Computed values

Within PBEsol on HSE06 geometries, the Si–O complex (Si_Ga–O_P) in zinc-blende GaP in F-43m (charge -1, spin 1/2, about C1 symmetry, nucleus: Ga with 3 P at 2.42 to 2.57 Å and 1 Ga at 2.81 Å, with the most spin) (remark: this charge is never the stable one) is found to have a spin density integrated over the atom's Voronoi cell of 0.144 electrons. oxygen vacancy near the a-HfO2/a-Al2O3 interface (depth in a-Al2O3 = 0.1 Å, relative to interface 1) was studied in HISS (remark: one site in one model; shallow levels aren't counted; the defect moves or rebonds away from this site; a lower structure may be missing), where its stable charge state at the VBM of amorphous HfO2 equals 2 e and its charge state of lowest formation energy at the conduction band minimum of amorphous HfO2 equals -2 e. A surface Si atom (bonded to 3 Co and Si, and to O of the adsorbate; 0.6 Å above the adsorbate-free surface's top heavy atom) beside intact adsorbed RuO4 on bare CoSi2(111), ending in a Si-Co-Si trilayer (coverage 0.91 per nm²) was studied in r2SCAN+rVV10 (remark: partly dissociated, with a bond stretched by over 18%; may be in another magnetic state; at best metastable, as a reacted form is lower; a bond of the surface opens), where its shortest Si-Co bond distance equals 2.31 angstrom, its longest Si-Co bond distance equals 2.38 angstrom, its bond distance R(Si–Si) equals 2.52 angstrom and its Si–O(ads) bond length equals 1.61 angstrom. SiH3SiH2 adsorbed on Ir(211) precovered with 3.7 Si per nm² (1.09 nm² cell) was studied in rev-vdW-DF2 (remark: a pose with a barely broken bond is lower; an adsorbed state may be short-lived), where its Bader charge on the adsorbate (net) equals 0.20 e, its adsorption-induced work function change equals -0.25 eV and its highest harmonic wavenumber of the adsorbate equals 2159 cm⁻¹. A C atom (bonded to O, and to 2 N of the surface) of intact adsorbed CO on bare (10-10) face of beta-Si3N4 (at a coverage of 0.76/nm²) was studied in PBEsol ΔSCF on r2SCAN+rVV10 geometries (remark: not checked against measurements; a bond of the surface opens; less sure, as electrons probably drifted into a level that the hole pulls down), where its EB(C 1s) − EB(C 1s, C bonded to O in CO gas) equals -2.83 eV. An O atom (bonded to 1 In and 2 Ga at 1.82 to 2.10 Å) in In-Ga-Zn oxide (amorphous, 1:4:1 metal atomic ratio) (undefected host, quenched structure no. 6) was studied in r2SCAN with semicore states (remark: such values missed their lab check; a learned potential made the glass), where its nuclear quadrupole coupling constant C_Q of ¹⁷O equals 5.64 MHz. Within a mean-field microkinetic model on rev-vdW-DF2 (worse than guessing on published processes), H2-based thermal ALD of ruthenium from [Ru(η⁵-2,4-Me2C5H5)2] on Ru(10-15) (doses: 10 Pa for 2 s then 100 Pa for 10 s, with 5 s purges, dmpd: 2,4-dimethylpentadienyl) (remark: this model missed its lab check; every site acts as a step edge in the model; the precursor already loosens a ligand as it lands; the model has no sink for the precursor's carbon, so any that stays limits growth; no growth of Ru; that may be false, as this functional puts deposition too far uphill) is found to have a net Ru growth per cycle at 100 °C of 0.00 atoms/nm². Within HSE06 at r2SCAN's lattice, the Li–Au complex (Li_i–Au_Si) in diamond cubic Si in Fd-3m (charge -1, Cs but nearly C3v symmetry, atom: the defect's Li, with 1 Au and 9 Si as neighbours) is found to have an Einstein wavenumber ν̃_E in the stiffest direction with the remaining atoms held fixed (supercell of 64 sites, one k-point) of 458 cm⁻¹.